Calculated properties

compound, case, functional, remark, "lg(r_net / s⁻¹) per site, competing pathways excluded, T = 150 °C", "lg(r_net / s⁻¹) per site, competing pathways excluded, T = 250 °C", "lg(r_net / s⁻¹) per site, competing pathways excluded, T = 350 °C"
OH-terminated amorphous HfO2 (6.7 OH nm⁻²), "reaction O-[C2H6ClSi]* + Hf(NMe2)4 → O-Hf(NMe2)3* + [C2H6ClSi]NMe2 (Hf(NMe2)4 = tetrakis(dimethylamido)hafnium) at a full inhibitor layer of dichlorodimethylsilane (bound by SiMe2Cl2 + H* → SiC2H6Cl* + HCl; 3.3 per nm²), less one molecule per cell,, 1.19 nm² cell, gas at 10 Pa", transition-state theory on rev-vdW-DF2//r2SCAN+rVV10, not checked against measurements; an unconfirmed saddle; one patch of a glass that a learned potential made; with estimated vibrations, -21.2, -18.4, -16.5